Computed values

Task: estimate the r2SCAN+rVV10 result for Cs4BiH [C2/c].
Answer: volume per atom 45.0 A^3/atom

Q: What does DFT-r2SCAN give for Pd$_{2}$CuAu [P4/mmm] (remark: metallic, and in good metals electrons carry most of the heat)?
A: The carrier thermal conductivity at 300 K according to the Wiedemann–Franz law is 240 W m⁻¹ K⁻¹, the B/G ratio is 4.07, the longitudinal speed of sound is 4.13 km s⁻¹, the transverse speed of sound is 1.78 km s⁻¹, the average elastic wave velocity v$_{m}$ is 2.01 km s⁻¹, the T$_{D}$ is 244 K and the minimum lattice thermal conductivity is 0.71 W m⁻¹ K⁻¹.

Q: What does DFT-r2SCAN give for Nb$_{2}$Mn$_{3}$Ni [P6$_{3}$/mmc]?
A: The heat of formation is -0.09 eV per atom.

Task: estimate the r2SCAN+U result for Ba$_{3}$Fe$_{2}$O$_{6}$ [I4/mmm].
Answer: effective hole mass parallel to the ab plane 0.93 m₀

Task: estimate the DFT-r2SCAN result for BaRh$_{2}$In$_{2}$ [I4/mmm].
Answer: Ba 5d partial density of states at the Fermi level per eV per Ba atom 0.28, Rh 4d partial density of states at the Fermi level per eV per Rh atom 0.17, In 5s partial density of states at the Fermi level per eV per In atom 0.040 and In 5p partial density of states at the Fermi level per eV per In atom 0.20

Task: estimate the DFT-r2SCAN result for Sc$_{5}$Mg$_{4}$ [I4/mmm].
Answer: average net Bader charge per Sc atom 0.31 e and average net Bader charge per Mg atom -0.39 e

Task: estimate the DFT-r2SCAN result for TbNiC$_{2}$ [Amm2].
Answer: plasma frequency ω$_{p}$ 3.22 eV, rms Fermi velocity ⟨v_F²⟩^(1/2) 4.14 ×10⁵ m/s, bulk resistivity × electron mean free path 20.7 ×10⁻¹⁶ Ω m², lowest free-carrier plasma energy 2.00 eV, Drude plasma energy (maximum over directions) 4.55 eV and ρ$_{0λ}$ along the best axis 10.3 ×10⁻¹⁶ Ω m²

Q: What does DFT-r2SCAN give for BaPbZn$_{2}$F$_{8}$ [I-4]?
A: The m$_{e}$* is 0.81 m₀.

Q: What does r2SCAN + SOC give for Ca$_{5}$In$_{2}$As$_{6}$ [Pbam]?
A: The VB spin splitting is 0.00 meV, the spin-splitting coefficient α$_{VB}$ is 0.00 eV Å, the SOC-induced conduction-band spin splitting is 0.00 meV and the coefficient α of the linear-in-k spin splitting in the conduction band is 0.00 eV Å.

Q: What does DFT-r2SCAN give for Ti2Fe2Rh2InGa [P-4m2]?
A: The DOS at the Fermi level is 0.38 per eV per atom.

Task: estimate the DFT-r2SCAN result for Sc$_{3}$SiN [Pm-3m].
Answer: reflection dip wavelength λ$_{dip}$ 560 nm and R$_{min}$ at the reflectivity dip 27 %

Q: What does DFT-r2SCAN give for Sc$_{3}$CoSn$_{3}$ [C2/m]?
A: The average net Bader charge per Sc atom is 1.47 e, the average net Bader charge per Co atom is -0.87 e and the average net Bader charge per Sn atom is -1.18 e.